First-principles data

Q: What does DFT-PBEsol give for TaFeGe (010) in Pnma (thickness t = 7.6 Å)?
A: The average nearest-neighbor distance ⟨d_NN⟩ is 2.411 angstrom, the slab thickness d between the centres of the outermost atoms is 6.315 angstrom and the minimum interatomic distance is 2.309 angstrom.